crystal; system; functional; remark; log10 of the uptake rate on TiN(100) over that on Si3N4 at 150 °C; log10 of the uptake rate on TiN(100) over that on Si3N4 at 250 °C
bare TiN(100) versus amorphous Si3N4 with 4.3 NH2 and 4.3 NH per nm²; "initial uptake of bis(ethylcyclopentadienyl)ruthenium after the inhibitor bis(dimethylamino)dimethylsilane (100 Pa; a layer with a one-molecule gap in each cell wherever it stays), precursor at 10 Pa"; transition-state theory on optB88-vdW//r2SCAN+rVV10 (no better than guessing on published processes); "r2SCAN+rVV10 missed its lab check on sticking probabilities; first steps on ideal surfaces, not a film's selectivity; one patch of a glass that a learned potential made; the slab has a lower form; this approach missed its lab check on selectivity; uptake on Si3N4 is rough; uptake on TiN(100) is rough"; 14.9; 12.1